| formula | space group | system | functional | result |
|---|---|---|---|---|
| TlBr | Cmcm | - | r2SCAN+rVV10 and r2SCAN | Frohlich coupling strength for holes 2.75; hole polaron binding energy 42 meV; h⁺ polaron eff. mass 0.79 mₑ; effective longitudinal optical phonon frequency 15 meV |
| Ca3Hf2ZrN6 | #12 | at 600 K | r2SCAN meta-GGA | lattice thermal conductivity (κ_l) along [100] 5.3 W/mK; lattice thermal conductivity along [010] 5.0 W/mK; lattice thermal conductivity along the c axis 3.6 W/mK |